Task: estimate the r2SCAN+U+rVV10 result for CoTc2O8 in P-3m1.
Answer: magnetic moment per atom 0.27 μB/atom

Task: estimate the r2SCAN meta-GGA result for Sc5GeS4 in I4/m.
Answer: volume 18.4 Å3/atom

Task: estimate the r2SCAN meta-GGA result for ZrNiBi(100) surface in F-43m (terminated by a half-occupied layer of Ni, with ZrBi beneath).
Answer: workfunction 3.95 eV

Q: What does r2SCAN+U give for the random-alloy phase of V1.75Ga0.25O3 in C2/c?
A: The mean first-shell distance R for V–O pairs is 2.03 Å and the mean first-shell distance R for Ga–O pairs is 2.02 Å.

Task: estimate the r2SCAN meta-GGA result for the (10-11) surface of MgMoN2 in P63/mmc (ending in Mg over Mo, from the bulk band edges).
Answer: ionization potential 3.23 eV

Q: What does HSE06 hybrid DFT give for hydrogen at an interstitial site (H(i)) in TiSi2-type RuAl2?
A: The ε(+1/0) − E_v is 0.58 eV and the E_c − ε(+1/0) is 0.01 eV.

Q: What does r2SCAN meta-GGA give for a neutral oxygen vacancy defect (VO) in Lu2Sn2O7 in Fd-3m (48f (0.41, 0.12, 0.12), under oxygen-rich growth conditions)?
A: The E_form is 3.85 eV.

Task: estimate the r2SCAN+rVV10 result for C8H24Cu5N34 in P-1.
Answer: calculated monolayer band gap 0.84 eV and calculated lowest single-layer direct bandgap 0.84 eV

Task: estimate the r2SCAN+rVV10 with HSE06 band edges result for magnesium replacing indium (MgIn) in Sr3In2P4 in Pnnm (growth conditions giving the lowest defect formation energy) (remark: further charges may be stable).
Answer: charge-state 0 formation energy (E_F at the VB maximum) 1.02 eV and charge-state -1 formation energy (E_F at the VB maximum) 1.12 eV

Q: What does r2SCAN with HSE06 band edges give for O vacancy in BaAgP3O9 in P212121 (site 4a at 0.19 0.7 0.13, in the growth that favours it most) (remark: further charges may be stable)?
A: The formation energy (E_F = E_g/2) is 2.20 eV.

Task: estimate the r2SCAN+rVV10 with HSE06 band edges result for Sb vacancy in SbPS4 in P-1 (site 2i at 0.09 0.5 0.32, in the growth that favours it most).
Answer: charge-state +1 formation energy (E_F at the VB maximum) 0.29 eV, charge-state 0 formation energy (E_F at the VB maximum) 1.32 eV, charge-state -1 formation energy (E_F at the VB maximum) 1.94 eV and charge-state -3 formation energy (E_F at the VB maximum) 5.52 eV

Q: What does HSE06 hybrid DFT give for MgTa2S4(010) surface in Imm2 (terminated by a half-occupied layer of Mg, with 2 S beneath, from the bulk band edges)?
A: The CBM depth below vacuum is 3.46 eV.

Task: estimate the r2SCAN meta-GGA result for the (100) surface of RuSi2 in Cmce (ending in Ru over 4 Si).
Answer: unoccupied surface-state depth (E_c − E_ss) 0.77 eV and average surface stress (f_xx + f_yy)/2 (positive in tension) 2.5 N/m

Q: What does r2SCAN with HSE06 band edges give for Si on S's site in La3AgSiS7 in P63 (site 6c at 0.09 0.26 0.52) (remark: further charges may be stable)?
A: The number of unpaired electrons (q = +3) is 1, the number of unpaired electrons (q = +2) is 0.00, the number of unpaired electrons (q = 0) is 0.00, the number of unpaired electrons (q = -1) is 1 and the number of unpaired electrons (q = -2) is 0.00.

Task: estimate the HSE06 hybrid DFT result for calcium replacing aluminum next to zirconium replacing aluminum (CaAl–ZrAl) in corundum (Al2O3).
Answer: ε(+2/+1) − E_v 0.32 eV, E_c − ε(+2/+1) 7.78 eV, ε(+1/0) − E_v 0.68 eV, E_c − ε(+1/0) 7.43 eV, ε(0/−1) − E_v 6.57 eV and E_c − ε(0/−1) 1.54 eV

Q: What does r2SCAN+U give for Ni4TiGeO8(100) surface in F-43m (terminated by a half-occupied layer of Ni2O4, with Ge beneath and, on the other side, terminated by a half-occupied layer of Ni2O4, with Ti beneath)?
A: The surface energy averaged over both terminations is 1.60 J/m², the height of occupied surface states above the valence-band maximum (VBM) is 0.54 eV, the unoccupied surface-state depth (E_c − E_ss) is 0.22 eV and the half the trace of the mean surface stress tensor (tensile positive) is -0.5 N/m.

Task: estimate the r2SCAN meta-GGA result for the random-alloy phase of Al1.5Co0.5O3 in R-3c.
Answer: mean first-shell distance R for Al–O pairs 1.91 Å and mean first-shell distance R for Co–O pairs 1.92 Å

Q: What does r2SCAN+rVV10 give for CrSnS3 in P21/m?
A: The calculated monolayer band gap is 0.17 eV, the calculated lowest single-layer direct bandgap is 0.86 eV and the calculated monolayer bandgap with SOC is 0.17 eV.

Q: What does r2SCAN meta-GGA give for Co2FeGa(100) surface in Fm-3m (FeGa-terminated, with 2 Co beneath)?
A: The workfunction is 3.93 eV.

Q: What does r2SCAN with HSE06 band edges give for an oxygen vacancy defect (VO) in La2O2Se in P-3m1 (growth conditions giving the lowest defect formation energy) (remark: further charges may be stable)?
A: The formation energy (E_F = E_g/2) is -0.58 eV.

Task: estimate the r2SCAN+rVV10 with HSE06 band edges result for fluorine replacing tellurium (FTe) in ZnBeTe2 in Pmn21 (2a site at (0, 0.39, 0.27)).
Answer: ε(+1/−1) − E_v 1.23 eV and E_c − ε(+1/−1) 1.39 eV

Task: estimate the r2SCAN+rVV10 result for a neutral Y vacancy in K3Dy2YTe6 in C2/m (Y-rich).
Answer: E_form 7.45 eV

Task: estimate the r2SCAN meta-GGA result for a neutral tin vacancy defect (VSn) in β-IrSn4 (at the Sn-rich extreme).
Answer: unrelaxed formation energy E_f 1.97 eV and ΔM_net 0.0 μ_B

Q: What does r2SCAN meta-GGA give for silver dissolved at low concentration in η-carbide-type W3Fe3N (remark: it replaces W)?
A: The ΔH_sol at saturation is 1.64 eV and the solute-induced volume change is 2.9 Å³ per solute atom.